Simulation summary

With r²SCAN, we obtain for a hydrogen interstitial defect in VOs in Pm-3m a H binding energy (one added atom) of -0.51 eV, a lattice volume expansion due to a single hydrogen interstitial of 2.3 Å³ and a change in total magnetic moment of the cell on adding one H atom of -0.78 μ_B. With r²SCAN, we obtain for a hydrogen interstitial defect in Zr<sub>3</sub>Zn<sub>3</sub>N in Fd-3m a H binding energy (one added atom) of 0.68 eV, a lattice volume expansion due to a single hydrogen interstitial of 0.5 Å³ and a change in total magnetic moment of the cell on adding one H atom of 0.00 μ_B. With r²SCAN, we obtain for a hydrogen interstitial defect in LaMgB<sub>5</sub>O<sub>10</sub> (lanthanum magnesium pentaborate) in P2<sub>1</sub>/c a H binding energy (one added atom) of -2.68 eV, a lattice volume expansion due to a single hydrogen interstitial of 1.3 Å³ and a change in total magnetic moment of the cell on adding one H atom of 1 μ_B. With r²SCAN, we obtain for a hydrogen interstitial defect in Ti<sub>2</sub>TaCN<sub>2</sub> in P6<sub>3</sub>/mmc a H binding energy (one added atom) of -0.92 eV, a lattice volume expansion due to a single hydrogen interstitial of 3.1 Å³ and a change in total magnetic moment of the cell on adding one H atom of 0.00 μ_B. Calculations on a hydrogen interstitial defect in LaRh<sub>6</sub>GeAs<sub>3</sub> in P-6m2 with r²SCAN yield a H binding energy (one added atom) of -0.67 eV, a lattice volume expansion due to a single hydrogen interstitial of 3.2 Å³ and a change in total magnetic moment of the cell on adding one H atom of 0.00 μ_B. With r²SCAN, we obtain for a hydrogen interstitial defect in Ti<sub>8</sub>Co<sub>17</sub>Al<sub>7</sub> in Fm-3m a H binding energy (one added atom) of -0.15 eV, a lattice volume expansion due to a single hydrogen interstitial of 1.6 Å³, a change in total magnetic moment of the cell on adding one H atom of -0.99 μ_B and a net moment loss −ΔM on addition of one H atom of 0.99 μ_B. With r²SCAN, we obtain for a hydrogen interstitial defect in TiOsIrGa in F-43m (remark: may include the filling of a band) a H binding energy (one added atom) of -1.48 eV. Calculations on a hydrogen interstitial defect in Nd<sub>6</sub>Mg<sub>20</sub>In<sub>3</sub> in R-3m with r²SCAN (remark: 4f moments left out) yield a H binding energy (one added atom) of 0.93 eV, a lattice volume expansion due to a single hydrogen interstitial of 1.3 Å³ and a change in total magnetic moment of the cell on adding one H atom of 0.91 μ_B. Calculations on interstitial H in TiMo2B4 in Immm with r²SCAN (remark: in a cell of 28 atoms) yield a H binding energy (one added atom) of -1.34 eV and a lattice volume expansion due to a single hydrogen interstitial of 2.7 Å³. With r²SCAN, we obtain for a hydrogen interstitial defect in CoFeN in P4mm a H binding energy (one added atom) of -0.29 eV, a lattice volume expansion due to a single hydrogen interstitial of 0.1 Å³, a change in total magnetic moment of the cell on adding one H atom of 0.10 μ_B and a net moment loss −ΔM on addition of one H atom of -0.10 μ_B. Calculations on a hydrogen interstitial defect in Tm<sub>2</sub>ZrNi<sub>2</sub> in P-1 with BEEF-vdW (remark: 4f moments left out) yield a H binding energy (one added atom) of 0.82 eV, a lattice volume expansion due to a single hydrogen interstitial of -1.4 Å³ and a change in total magnetic moment of the cell on adding one H atom of 0.00 μ_B. With r²SCAN, we obtain for a hydrogen interstitial defect in Mg<sub>11</sub>Zn<sub>4</sub>CrS<sub>16</sub> in I4/mmm a H binding energy (one added atom) of -1.04 eV, a lattice volume expansion due to a single hydrogen interstitial of 15.2 Å³ and a change in total magnetic moment of the cell on adding one H atom of -0.44 μ_B. Calculations on a hydrogen interstitial defect in Gd<sub>2</sub>MgSiO<sub>6</sub> in P2<sub>1</sub>/c with r²SCAN yield a H binding energy (one added atom) of -3.22 eV, a lattice volume expansion due to a single hydrogen interstitial of 4.0 Å³ and a change in total magnetic moment of the cell on adding one H atom of 1 μ_B. Calculations on a hydrogen interstitial defect in Ti<sub>7</sub>B<sub>4</sub>C<sub>5</sub> in R-3m with r²SCAN (remark: in a cell of 48 atoms) yield a H binding energy (one added atom) of -0.89 eV and a lattice volume expansion due to a single hydrogen interstitial of 2.6 Å³. Calculations on a hydrogen interstitial defect in α-molybdenum disilicide with r²SCAN yield a H binding energy (one added atom) of -1.34 eV, a lattice volume expansion due to a single hydrogen interstitial of 3.4 Å³ and a change in total magnetic moment of the cell on adding one H atom of 0.00 μ_B. Calculations on interstitial H in Mg4MnO5 in I4/m with r2SCAN+U yield a H binding energy (one added atom) of -3.17 eV, a lattice volume expansion due to a single hydrogen interstitial of 3.9 Å³ and a change in total magnetic moment of the cell on adding one H atom of 1 μ_B.